Calculated properties

formula; space group; system; theory; remark; result; observed
GaY4Mg3; P4/mmm, #123; silver at the magnesium position (next to 6 Mg and 8 Y), 1/12 substitution; DFT-HSE06; -; density of states within about 0.4 eV of the Fermi level 0.666 states/eV per atom; -
Ga2Mg; -; (0001) slab, thickness of about 10 Å, with substitution of the outermost Ga by Al; DFT (LDA); -; work function 4.32 eV; -
NiZrGe2; P4/nmm, #129; hafnium at the zirconium position, 1/8 substitution; DFT-r2SCAN; -; "lattice constant a 3.801 Å; lattice constant c 8.920 Å; mean distance from the doped site to its 12 nearest neighbours 2.885 Å; change in volume per atom -0.298 %"; -
Eu2CN2Cl2; C2/m, #12; (100) face, film thickness 14.2 Å; DFT-PBEsol; -; largest spin moment on one atom 6.759 μB; -
half-Heusler lithium magnesium nitride; -; (110) face, film thickness 3.5 Å; sX-LDA; -; ionization energy 3.87 eV; -
In5Ga3Te8; I4/mmm; neutral Ga-on-Te antisite (next to 1 Ga and 5 In), 32-atom cell, from the pure elements; r²SCAN+D3(BJ); doubtful: it includes the strain energy of another functional's geometry; defect formation energy 1.15 eV; -
Ba3IrO6; C2/m; -; DFT-PBEsol; "not the ground state; without LO-TO splitting"; top optical phonon 709 cm-1; -
SnPdLa; Pnma, #62; (001) face, film thickness 7.9 Å; DFT-HSE06; -; calculated band gap 0.00 eV; -
ZrCaP; P4/nmm, #129; -; DFT-PBEsol; -; "density of states within about 0.2 eV of the Fermi level 0.354 states/eV per atom; shear modulus (Hill average) 45.46 GPa; Young's modulus (Hill average) 114.0 GPa; elastic constant C11 132.8 GPa; elastic constant C12 77.69 GPa; elastic constant C13 36.79 GPa"; -
Cu3TlSe2; -; (100) slab, thickness of about 14 Å, with substitution of the outermost Se by S; DFT-r2SCAN; -; calculated smallest direct gap 0.462 eV; -
Hf3ZrO8; Amm2; neutral O vacancy (site 5 of 6), 24-atom cell, from the pure elements; DFT-r2SCAN; -; defect formation energy 6.54 eV; -
IGZO (InGaZnO4); R3m, #160; -; TM; -; "calculated widest gap near the Fermi level 1.183 eV; calculated gap between filled and empty levels 1.183 eV"; InGaZnO4 (R-3m): band gap 3.5 eV (single crystal)
Sb2Se2Te; R3m, #160; rhenium at the antimony position (next to 6 Se), x_Re = 12.5%; rVV10; -; "net spin moment of the cell 2 μB; largest spin moment on one atom 1.134 μB"; -
AgYCaTe3; Cmcm, #63; -; MACE-MPA-0 (machine-learned potential); -; energy of formation -1.18 eV/atom; -
Mn4YLaSi4; P4/mmm, #123; neutral manganese antisite on the silicon site (5-fold site), pure-element reservoirs, 30-atom supercell; r²SCAN+rVV10; doubtful: it includes the strain energy of another functional's geometry; defect formation energy 3.11 eV; -
ordered Ga0.6Al0.4As0.6Sb0.4; Cm, #8; -; DFT-HSE06; -; "calculated widest gap near the Fermi level 1.408 eV; calculated gap between filled and empty levels 1.408 eV"; -
YScAs2O8; I-4m2; neutral H interstitial, 36-atom cell, from the pure elements; DFT (LDA); doubtful: it includes the strain energy of another functional's geometry; defect formation energy 0.72 eV; -
MnHg7S8; Fmm2; close pair; DFT-r2SCAN; -; calculated gap between filled and empty levels 0.000 eV; -
SrMgZn; -; (001) film, about 8 Å thick (on the ordered crystal's own axes), with Ba for the outermost Sr; DFT-HSE06; -; calculated band gap 0.00 eV; -
Ni2Co3Fe; C2/m, #12; (100) face, film thickness 10.4 Å; DFT-HSE06; doubtful: it includes the strain energy of another functional's geometry; surface energy 1.89 J/m2; -
AlSiO3; -; (10-10) slab, slab thickness of about 8 Å, indexed in the ordered cell, O atoms nearest the surface replaced with Te; DFT-r2SCAN; -; calculated smallest direct gap 1.398 eV; -
Al2BAs3; I-4m2, #119; neutral arsenic antisite on the boron site, 30-site supercell; DFT-HSE06; -; calculated gap between filled and empty levels 0.401 eV; -
ZnIr2Cr; P4/mmm, #123; (110) face, film thickness 9.6 Å; DFT (LDA); -; density of states within about 0.2 eV of the Fermi level 0.748 states/eV per atom; -
NiCoB; Fdd2, #43; (010) face, film thickness 4.6 Å; DFT (LDA); doubtful: it includes the strain energy of another functional's geometry; surface energy 2.83 J/m2; -
ZrAg3NaSe4; P-43m, #215; -; DFT-r2SCAN; -; "hole mass (harmonic mean over directions) 0.666 m_e; shear modulus (Hill average) 10.05 GPa; Young's modulus (Hill average) 27.30 GPa; elastic constant C11 53.79 GPa; elastic constant C12 21.01 GPa; elastic constant C44 7.17 GPa"; -
NaCaVO4; Cmcm; Zr substituting for V, 1 in 4; DFT-PBEsol; -; "net spin moment of the cell 1 μB; largest spin moment on one atom 0.275 μB"; -
Sc5As3Se3; Pmm2, #25; -; PET-OMat-S (machine-learned potential); -; energy of formation -1.11 eV/atom; -
V2TiN; P4/nmm, #129; neutral vanadium antisite on the titanium site, 32-site supercell; HSEsol; -; density of states within about 0.4 eV of the Fermi level 0.531 states/eV per atom; -
Mo2W2Ta; R-3m, #166; -; EAM (force field); -; "elastic constant C44 122.7 GPa; Poisson's ratio (Hill average) 0.298; longitudinal speed of sound in a polycrystal 5.312 km/s; transverse speed of sound in a polycrystal 2.850 km/s; elastic Debye temperature 374.6 K"; -
Ca4Sb2N; I4/mmm, #139; (100) face, film thickness 4.7 Å; DFT-r2SCAN; doubtful; density of states within about 0.2 eV of the Fermi level 0.981 states/eV per atom; -
SbTe; P-3m1; Re substituting for Sb (site 2 of 3), 1 in 18; optPBE-vdW; doubtful; "net spin moment of the cell 0.244 μB; largest spin moment on one atom 0.118 μB"; -
ordered Mg0.5Zn0.5O; -; (001) slab, thickness ≈ 12 Å, indexed as {110} in the underlying cubic cell, Sn substituted for the outermost Zn; DFT-PBEsol; -; work function 4.24 eV; -